DFT results

Compound; Space group; Functional; Refractive index in the long-wavelength limit; High-frequency dielectric constant ε∞; Real refractive index (589 nm); Static electronic birefringence; Refractive-index anisotropy at 589 nm; Abbe value
ErCo(CN)₆·4H₂O; Cmcm; r2SCAN+rVV10 shifted to the HSE06 gap; 1.64; 2.70; 1.66; 0.007; 0.009; 52